formula  symmetry  system  functional  remark  substitution energy [eV]
In3Ga2AlP6  P3m1  Si substituting for Ga (site 1 of 2), 1 in 6  revPBE+D3(BJ)  doubtful: it includes the strain energy of another functional's geometry  1.32